Compound, Symmetry, Case, Theory, Remark, Magnetic moment per atom [Bohr magnetons per atom]
Mn2PCl, #156, antiferromagnetic order between adjacent (11-20) planes, PW91, -, 0.00
InOsBa2O6, #225, -, DFT-HSE06, not the ground state, 0.30
silver chromium disulfide (AgCrS2), #160, "(0001) biaxial strain, ε = +1%", DFT-PBEsol, -, 0.75
Ni4ZrHfCo4, #65, in the Co4HfZrSi4 lattice, DFT-PBEsol, -, 0.65
CsCaVF7, Cmcm, -, DFT-r2SCAN, -, 0.10
CuNi3Co4, #47, -, WC, -, 1.06
Li2Mn2PAs, P4mm, -, DFT-PBE, -, 0.00
MnCoK2F8, #14, -, PBE+U, -, 0.00
V2ZrHfS8, #10, shear strain of +4.5% between the [010] and [100] directions, TPSS, -, 0.17
Co4ZrSrAs4, #12, FM spin arrangement, DFT-PBEsol, -, 0.26
FeTiLa2O6, #123, -, SCAN, doubtful, 0.38
VTi2HfO8, #47, shear strain of +1.8% between the [010] and [001] directions, DFT-r2SCAN, -, 0.08
Mn2SSe, #12, "+1.6% uniaxial deformation along [001], cell otherwise fixed", DFT (LDA), -, 0.00
Ni2Pd, #15, "(010) plane strained biaxially by +1.6%, remaining dimensions unchanged", PW91, -, 0.55
V2TiHfO8, #8, -, LDA+U, -, 0.17
CdMnSe2, P3m1, -, HSE03, not the ground state, 1.25